First-principles data

ωB97M-V//ωB97X-D3(BJ) gives the dissociation of HfH2Cl2⁻ into HfHCl2 and H⁻ in the gas phase (remark: not checked against measurements) an energy change on dissociation at 0 K of 3.45 eV.

ωB97M-V//ωB97X-D3(BJ) predicts that the gas-phase dissociation Zr(NMe2)(OH)⁻ → Zr(OH) + NMe2⁻ (remark: not checked against measurements) has an energy change on dissociation at 0 K of 3.67 eV.

ωB97M-V//ωB97X-D3(BJ) gives the gas-phase dissociation ZnMeCl⁻ → ZnMe + Cl⁻ (remark: not checked against measurements) an energy change on dissociation at 0 K of 1.26 eV.

ωB97M-V//ωB97X-D3(BJ) predicts that the gas-phase dissociation SiCl4(PMe3)⁺ (in loosely held pieces) → SiCl3(PMe3) + Cl⁺ (remark: not checked against measurements) has an energy change on dissociation at 0 K of 9.63 eV.

ωB97M-V//ωB97X-D3(BJ) predicts that the gas-phase dissociation As(NMe2)⁺ → As⁺ + NMe2 (remark: not checked against measurements; an atom's spin-orbit lowering may be too small) has an energy change on dissociation at 0 K of 4.99 eV.

ωB97M-V//ωB97X-D3(BJ) gives the dissociation of SnH(NH2)⁻ into Sn(NH2) and H⁻ in the gas phase (remark: not checked against measurements) an energy change on dissociation at 0 K of 2.43 eV.

ωB97M-V//ωB97X-D3(BJ) predicts that HfCl4(PH3)⁻(g) → HfCl3(PH3)⁻(g) + Cl(g) (remark: not checked against measurements; a ground state's spin is unsure) has an energy change on dissociation at 0 K of 5.13 eV.

ωB97M-V//ωB97X-D3(BJ) predicts that the gas-phase dissociation InMe2(nPr)⁻ → InMe2 + nPr⁻ (remark: not checked against measurements) has an energy change on dissociation at 0 K of 2.87 eV.

ωB97M-V//ωB97X-D3(BJ) gives CH2CN⁻(g) → CHCN⁻(g) + H(g) (parent molecule: cyanomethyl radical) (remark: not checked against measurements) an energy change on dissociation at 0 K of 3.98 eV.

ωB97M-V//ωB97X-D3(BJ) gives the gas-phase dissociation InH2Et⁺ → InHEt⁺ + H (remark: not checked against measurements) an energy change on dissociation at 0 K of 0.97 eV.

ωB97M-V//ωB97X-D3(BJ) predicts that the gas-phase dissociation CH2FCH=CH2⁻ (in loosely held pieces) → CHFCHCH2 + H⁻ (parent molecule: 3-fluoropropene) (remark: not checked against measurements; the ion is at best metastable) has an energy change on dissociation at 0 K of 2.53 eV.

ωB97M-V//ωB97X-D3(BJ) predicts that the gas-phase dissociation GaCl3(thf)⁻ (in loosely held pieces) → GaCl2(thf) + Cl⁻ (thf: tetrahydrofuran) (remark: not checked against measurements) has an energy change on dissociation at 0 K of 1.94 eV.